compound; space group; theory; average net Bader charge per Bi atom [e]; average net Bader charge per Ti atom [e]; average net Bader charge per O atom [e]
Bi₄Ti₃O₁₂ (bismuth titanate); No. 9; r²SCAN; 2.00; 2.31; -1.24